Simulation summary

Task: estimate the r2SCAN+rVV10 result for fcc Cu(100)/tetragonal CdSnP$_2$(100).
Answer: shortest nearest-neighbor distance across the interface 2.21 Å and potential step due to the interface dipole -0.254 eV

Q: What does r2SCAN+rVV10 give for cubic LiBr(100)/cubic Si(100), coincidence cell 2?
A: The shortest nearest-neighbor distance across the interface is 2.49 Å and the potential step due to the interface dipole is -1.04 eV.

Task: estimate the r2SCAN+rVV10 result for hexagonal C(0001)/B1 MgO(100), coincidence cell 2.
Answer: shortest nearest-neighbor distance across the interface 3.15 Å and potential step due to the interface dipole -0.190 eV

Task: estimate the r2SCAN+rVV10 result for face-centered cubic Au(111)/hexagonal Sr$_3$GaN$_3$(0001).
Answer: shortest nearest-neighbor distance across the interface 2.39 Å and potential step due to the interface dipole 2.63 eV

Q: What does r2SCAN+rVV10 give for cubic TiN(100)/tetragonal BaTe$_2$(101)?
A: The shortest nearest-neighbor distance across the interface is 2.72 Å and the potential step due to the interface dipole is -1.52 eV.

Task: estimate the r2SCAN+rVV10 result for cubic HfN(100)/TiO$_2$(100) [P4$_2$/mnm].
Answer: shortest nearest-neighbor distance across the interface 2.05 Å and potential step due to the interface dipole -3.31 eV

Task: estimate the r2SCAN+rVV10 result for hexagonal Hf(0001)/monoclinic BaBiO$_3$(20-1).
Answer: shortest nearest-neighbor distance across the interface 1.96 Å and potential step due to the interface dipole 2.27 eV

Q: What does r2SCAN+rVV10 give for hexagonal HfB$_2$(10-11)/B1 MgO(100)?
A: The shortest nearest-neighbor distance across the interface is 2.28 Å and the potential step due to the interface dipole is 1.81 eV.

Q: What does r2SCAN+rVV10 give for P6/mmm TaB2(10-11) on Fm-3m MgO(100)?
A: The shortest nearest-neighbor distance across the interface is 2.40 Å and the potential step due to the interface dipole is 1.75 eV.

Task: estimate the r2SCAN+rVV10 result for P63/mmc Hf(10-10) on Pmn21 Cu2ZnSiS4(110).
Answer: shortest nearest-neighbor distance across the interface 2.53 Å and potential step due to the interface dipole -0.335 eV

Q: What does r2SCAN+rVV10 give for Pm-3m VIr3(110) on Pnma LaCrO3(001)?
A: The shortest nearest-neighbor distance across the interface is 1.78 Å and the potential step due to the interface dipole is -0.137 eV.

Q: What does r2SCAN+rVV10 give for rhombohedral NdAlO$_3$(01-12)/anosovite-type Ta$_3$N$_5$(110)?
A: The shortest nearest-neighbor distance across the interface is 1.94 Å.

Task: estimate the r2SCAN+rVV10 result for Fm-3m Ag(110) on P-3m1 Ag2BaS2(10-11), fit 3.
Answer: shortest nearest-neighbor distance across the interface 2.61 Å and potential step due to the interface dipole 0.827 eV

Q: What does r2SCAN+rVV10 give for Fm-3m NaI(100) on I-43d Bi4Si3O12(100)?
A: The shortest nearest-neighbor distance across the interface is 2.20 Å.

Task: estimate the r2SCAN+rVV10 result for cubic Nb$_3$Ge(110)/sillenite-type Bi$_{12}$SiO$_{20}$(110).
Answer: shortest nearest-neighbor distance across the interface 1.89 Å and potential step due to the interface dipole -0.437 eV

Q: What does r2SCAN+rVV10 give for hexagonal Cr$_2$AlC(0001)/hexagonal CdS(0001)A?
A: The shortest nearest-neighbor distance across the interface is 2.25 Å and the potential step due to the interface dipole is 0.459 eV.